r2SCAN+rVV10 gives the (010) surface of SrCaZnAs2 (Cmc21) (ending in Sr over As, from the bulk band edges) an electron affinity of 1.77 eV.
DFT (r2SCAN) gives the YIrGe2 (100) surface (Immm, no. 71) (outermost layer YIrGe2, subsurface YIrGe2) an outer atoms move out from slab middle (Ir) of -0.12 Å and an outer atoms move out from slab middle (Ge) of 0.21 Å.
hybrid DFT (HSE06) predicts that Y on Ba's site in rock-salt BaSe (Fm-3m) has a transition level above valence band (+1/0) of 2.77 eV and a transition level below conduction band (+1/0) of 0.04 eV.
DFT (r2SCAN) gives V migration by the interstitial mechanism in SiC (3C, charge 0, unpaired electrons: 5) (remark: In r2SCAN, at the highest saddle, a mostly filled level lies 0.13 eV above the host's conduction edge, so with that method's gap the defect may not hold this charge there; If the spin changes on the way, to 3 unpaired electrons, the barrier in r2SCAN could be as low as 2.88 eV; If the spin changes on the way, to 3 unpaired electrons, the barrier in HSE06 could be as low as 2.90 eV; If the spin changes on the way, to 1 unpaired electrons, the barrier in r2SCAN in the smaller cell could be as low as 3.09 eV; this method missed its lab check) a migration barrier (in all three dimensions) of 3.48 eV.
DFT (r2SCAN) predicts that the complex formed by a Hf substitutional on Si and a Na interstitial defect in quartz (silicon dioxide) (P3221, no. 154) (remark: the host may rearrange around Hf_Si–Na_i(-1)) has a metastable transition level above valence band (0/-1) of 5.02 eV.
hybrid DFT (HSE06) gives a Ru substitutional on W in 2H-tungsten diselenide (P63/mmc, no. 194) an emission width at 300 K (electron capture at charge +1) of 0.23 eV.
DFT (r2SCAN) gives the (110) surface of Cu2SiS3 (Cmc21) (ending in CuSiS2 over Cu2S2) an outer atoms move out from slab middle (Cu) of -0.52 Å, an outer atoms move out from slab middle (Si) of -0.54 Å and an outer atoms move out from slab middle (S) of 0.13 Å.
r2SCAN+rVV10 with HSE06 band edges predicts that a native Sb interstitial in chalcostibite-type copper antimony diselenide (remark: further charges may be stable) has a transition level above valence band (+3/+1) of 0.49 eV and a transition level below conduction band (+3/+1) of 0.72 eV.